DFT results

Within r2SCAN meta-GGA, trigonal Ba2 Cd1 O2 S2 Zn1 (11-20) (space group P3m1) (t_film = 8.2 Å) is found to have an E_vac − E_CBM of 1.84 eV.
trigonal Cl6 Cr2 In1 (11-20) (space group P-31m) (t_film = 12.4 Å) was studied in r2SCAN+rVV10, where its E_vac − E_CBM equals 5.61 eV.
Within optB86b-vdW, a freestanding sheet of monoclinic S4 Te1 Zr1 (space group P2/m) (2-layer slab) is found to have an E_vac − E_CBM of 4.93 eV.
Within SCAN, cubic Ca1 Sn1 Sr1 (110) (space group F-43m) (t_film = 8.2 Å) is found to have an E_vac − E_CBM of 3.10 eV.
cubic Cs2 F6 Rb1 Sc1 (110) (space group Fm-3m) (t_film = 9.9 Å) was studied in HSE06 hybrid DFT, where its E_vac − E_CBM equals 1.48 eV.
Within HSE06 hybrid DFT, the (010) surface of Mg2MnGaN4 (space group Pmn21) (11.4 Å film) is found to have an E_vac − E_CBM of 2.88 eV.
trigonal Al3 As2 In1 Sb2 (11-20) (space group P3m1) (t_film = 6.4 Å) was studied in HSE03, where its E_vac − E_CBM equals 4.31 eV.
A freestanding sheet of trigonal F1 Ga1 S1 (space group P3m1) (2-layer slab) was studied in r2SCAN+D3(BJ) (remark: doubtful), where its E_vac − E_CBM equals 3.26 eV.
beta-B2O3 (010) (space group Cmc21) (t_film = 9.2 Å) was studied in HISS, where its E_vac − E_CBM equals 0.53 eV.
Within r2SCAN meta-GGA, the (010) surface of GaNbO4 (space group P2/c) (11.1 Å film) is found to have an E_vac − E_CBM of 4.53 eV.
A neutral Sn vacancy defect (v_Sn) in a sheet of Pt1 S6 Sn2 (27 atoms per supercell) was studied in HSE06 hybrid DFT, where its E_vac − E_CBM equals 4.44 eV.
A freestanding sheet of orthorhombic H3 Na1 O2 (space group Pbca) (1 monolayer) was studied in optB88-vdW, where its E_vac − E_CBM equals 1.15 eV.
Within r2SCAN meta-GGA, rhombohedral Cl6 Hf1 Rb2 (0001) (space group R-3) (t_film = 11.6 Å) is found to have an E_vac − E_CBM of 2.62 eV.
monoclinic Co1 P1 Se1 (100) (space group P21/c) (t_film = 16.6 Å) was studied in HSE06 hybrid DFT, where its E_vac − E_CBM equals 4.35 eV.
Within HISS, trigonal Ge2 K2 O7 Pb2 (10-10) (space group P-3) (t_film = 15.0 Å) is found to have an E_vac − E_CBM of 1.84 eV.
Within DFT (PBEsol), Sb-site P (P_Sb) in a sheet of B1 O3 Sb1 (1 out of 6) (remark: doubtful) is found to have an E_vac − E_CBM of 2.60 eV.
monoclinic Ge1 Hf1 N2 O1 (010) (space group Cc) (t_film = 6.2 Å) was studied in r2SCAN meta-GGA (remark: doubtful: the cells may differ in a second way, such as a distortion that only some of them made, so their differences needn't come from the stated change), where its E_vac − E_CBM equals 3.47 eV.
Within HSE06 hybrid DFT, trigonal Ge1 I1 O6 Rb1 (11-20) (space group P312) (t_film = 10.1 Å) is found to have an E_vac − E_CBM of 4.50 eV.
A thin (110)-oriented layer of Au1 Ba2 P1 (film thickness ~8 Å, plane indexed on the ordered lattice, Bi replacing the outermost P atoms) was studied in TASK, where its E_vac − E_CBM equals 2.12 eV.
Within rMS-RPBEl, monoclinic Nb2 O7 Sr2 (110) (space group C2/m) (t_film = 16.9 Å) is found to have an E_vac − E_CBM of 1.74 eV.
triclinic Ag1 O6 V2 (100) (space group P-1) (t_film = 6.9 Å) was studied in HSE06 hybrid DFT (remark: doubtful), where its E_vac − E_CBM equals 6.20 eV.
rhombohedral Ag1 I5 Na4 (11-20) (space group R-3m) (t_film = 4.5 Å) was studied in DFT (PBEsol), where its E_vac − E_CBM equals 2.53 eV.
Within rVV10, a sheet of GaBNP (space group C2/m) (5 layers) is found to have an E_vac − E_CBM of 4.08 eV.
monoclinic Cd2 Mg1 O4 Zn1 (010) (space group C2/m) (t_film = 4.7 Å) was studied in HSE06 hybrid DFT, where its E_vac − E_CBM equals 4.38 eV.